First-principles data

r2SCAN+rVV10 predicts that a free-standing rutile (P42/mnm) SnO$_2$(110) slab with 6 cation layers (2×1 cell, bare faces, 2 indium in place of tin and 1 oxygen vacancy per 43 Å² cell, dopants in the first cation layer from the surface) (remark: not checked against measurements) has a mean effective coordination number of In of 5.0, a mean bond length of In of 2.125 Å, a mean Bader charge of In of 1.94 e, a shortest distance from In to In of 3.67 Å, a shortest distance from In to O vacancy of 2.13 Å and a mean change in the bond vectors far from the dopants of 0.01 Å.